amorphous HfO2 on amorphous InGaZnO4, added Sn atom (bonded to 6 O at 2.02 to 2.15 Å; 3.3 Å into the amorphous InGaZnO4 from the interface) at Sn on Ga's site (charge +1; 3.3 Å into the amorphous InGaZnO4 from the interface) in a stack by HSE06 ΔSCF (remark: atoms' shifts narrowly missed their lab check; one small model of the interface; includes a wider rearrangement of the stack) => XPS binding energy of Sn 3d5/2 from the valence-band edge of amorphous InGaZnO4, with single-line calibration to experiment 484.61 eV
clean (0001) face of hexagonal-phase La2O3, top La atom (originally bonded to 6 O) carrying 1 CH3COO (the surface has 1 H on its O atoms), 1.20 nm² cell by r2SCAN+rVV10 => QTAIM charge of the La atom 2.13 e, net Bader charge of all ligands -0.83 e, outward relaxation of the La atom 0.03 Å, smallest bond length linking the lanthanum atom to the surface 2.32 Å, number of surface atoms still bonded to the La atom 6
α-quartz O2Si in P3_221, Tc-for-Si substitution, charge +1, spin 1, about C2 symmetry, nucleus: Si with 4 O at 1.59 to 1.67 Å, 3.21 Å from the atom with the most spin, mean of 2 alike by r2SCAN on HSE06 geometries => net spin within the atom's Voronoi cell 0.008 electrons
ceria (CeO2) in Fm-3m, interstitial Co by G0W0 from r2SCAN + r2SCAN relaxation energies (remark: a lower state may be missing; less sure for a partly filled d or f shell; r2SCAN misplaces the host's 4f levels; a charge may not be stable; an unsure finite-size correction; the host's gap may be too narrow; not converged with the cell's size; not checked against measurements) => charge-state transition level (5+/4+) referenced to the VBM -0.09 eV
Si(111):Br with one Br per top Si, etch step (*Si)3SiBr + F(g) → Si-F-Si, with the radical bridging the two atoms whose bond has parted (F• breaking the Si-Si back bond), 1.15 nm² cell by HSE06-D3(BJ)//r2SCAN+rVV10 (remark: not checked against measurements; its electronic state is in doubt) => reaction energy relative to the separated reactants -2.02 eV
metathesis reaction MoO(CH3)2Cl2 + Al(CH3)3 → MoO(CH3)3Cl + Al(CH3)2Cl in the gas phase by transition-state theory with Eckart tunneling on ωB97M-V//ωB97X-D3(BJ) (ωB97X-V for some structures) (remark: not checked against measurements; overstated, as the saddle lies below the reactants) => decadic logarithm of the reaction rate constant in cm³ per molecule per second at 100 °C in the high-pressure limit -13.1, decadic logarithm of the reaction rate constant in cm³ per molecule per second at 200 °C in the high-pressure limit -13.7, decadic logarithm of the reaction rate constant in cm³ per molecule per second at 300 °C in the high-pressure limit -14.0, decadic logarithm of the reaction rate constant in cm³ per molecule per second at 400 °C in the high-pressure limit -14.3
theta-Al2O3 in C2/m, Mg on Al's site next to Si on Al's site, charge +1, spin 1/2, on the Al site with 4 O at a mean 1.77 Å and the Al site with 6 O at a mean 1.93 Å, about C1 symmetry, nucleus: O with 3 Al at 1.77 to 1.88 Å, 2.6 Å from the atom with the most spin by hybrid DFT (HSE06) (remark: HSE06, which gave the structure, may spread the hole too far) => N_p↑ − N_p↓ in the atom's PAW sphere 0.061 electrons
clean In2O3(111) (bixbyite, space group Ia-3), C atom (bonded to 2 H, O and C) of intact adsorbed EtOH, coverage 0.56 per nm² by HSE06 ΔSCF on r2SCAN+rVV10 geometries => C 1s binding energy (referenced to the vacuum level of the adsorbate-free surface, calibrated to one measured line) 292.15 eV